DFT results

La2MgNi4Ga3 (P-4m2) was studied in r2SCAN meta-GGA, where its universal anisotropy factor A<sub>U</sub> equals 1.3.